{"compound": "hydroxyl-covered m-HfO₂(1̄11) with terminal OH at 2.3/nm², bridging OH at 2.3/nm² and H₂O at 2.3/nm²", "system": "Zn atom (in C2H5Zn; bonded to C, and to 3 O of the surface) of the adsorbed product of the step O-H* + ZnEt2 → O-ZnEt* + C2H6, surface concentration Γ = 0.76 nm⁻²", "method": "HSE06 ΔSCF on r2SCAN+rVV10 geometries", "remark": "not checked against measurements; the product may have lower forms", "core-level Zn 2p3/2 binding-energy shift (relative to Zn bonded to 2 C in gaseous ZnEt2) [eV]": -2.15}
{"compound": "hydroxylated α-Al₂O₃(0001) surface with 15.3 bridging OH groups per nm²", "system": "C atom (in a molecule with no bond to the surface; bonded to 3 H and O; one of 3 alike) of intact adsorbed SiPh(OMe)3, surface concentration Γ = 0.73 nm⁻²", "method": "HSE06 ΔSCF on r2SCAN+rVV10 geometries", "remark": "not checked against measurements", "core-level C 1s binding-energy shift (relative to C bonded to 3 H and O in gaseous SiPh(OMe)3) [eV]": -0.59}